We ran r²SCAN+U on the iron gold fluoride Fe₂AuF₃ [I-4m2] and found that its mass density is 5.36 g/cm³ and its energy relative to competing phases is 397 meV/atom.

We ran GGA-PBE on intermetallic Hf₄ReCu₃ [I4₁/amd] and found that its mass density is 13.10 g/cm³, its energy relative to competing phases is 16 meV/atom, its cohesive energy per atom is 5.71 eV per atom and its density of states at the Fermi level is 0.81 per eV per atom.

When chalcopyrite BeSiN2 [I-42d] is calculated with r²SCAN, the mass density is 3.25 g/cm³, the energy relative to competing phases is -141 meV/atom and the cohesive energy per atom is 5.91 eV per atom. Measurements on BeSiN2 (wurtzite, P63mc) find a density of 3.12 g/cm³ (pycnometric).

We ran GGA-PBE on the scandium zirconium nickel silicide Sc₂ZrNi₄Si₄ [Immm] and found that its mass density is 5.58 g/cm³, its cohesive energy per atom is 5.57 eV per atom and its density of states at the Fermi level is 0.63 per eV per atom.

We ran r²SCAN+U on the barium nickel oxide BaNiO₂ [I-42d] and found that its mass density is 6.15 g/cm³ and its energy relative to competing phases is 167 meV/atom.

We ran r²SCAN on Mg3Cd4Pb5 [P4/mmm] and found that its mass density is 8.52 g/cm³, its energy relative to competing phases is 39 meV/atom, its cohesive energy per atom is 1.98 eV per atom and its density of states at the Fermi level is 0.38 per eV per atom.

When La₃B₁₂O₂ [I4/mmm] is calculated with GGA-PBE, the mass density is 5.02 g/cm³, the cohesive energy per atom is 6.50 eV per atom and the density of states at the Fermi level is 0.22 per eV per atom.

We ran r²SCAN on the lanthanum chromium technetium oxide La₅Cr₃Tc₃O₁₈ [P1] and found that its mass density is 6.64 g/cm³, its energy relative to competing phases is 30 meV/atom and its cohesive energy per atom is 6.26 eV per atom.

When the calcium iron sulfide CaFe₂S₄ [Cccm] is calculated with r²SCAN, the mass density is 3.11 g/cm³, the energy relative to competing phases is 29 meV/atom and the cohesive energy per atom is 4.38 eV per atom.

We ran r²SCAN on CsLi₂BS₃ [Pnma] and found that its mass density is 2.60 g/cm³, its energy relative to competing phases is -5 meV/atom and its cohesive energy per atom is 3.95 eV per atom.

When intermetallic CoRh₂Zn [Fm-3m] is calculated with r²SCAN, the mass density is 10.40 g/cm³, the cohesive energy per atom is 4.48 eV per atom and the density of states at the Fermi level is 0.796 per eV per atom.

When intermetallic ZrTiSn [P6₃/mmc] is calculated with r²SCAN, the mass density is 7.13 g/cm³, the cohesive energy per atom is 5.03 eV per atom and the density of states at the Fermi level is 0.24 per eV per atom.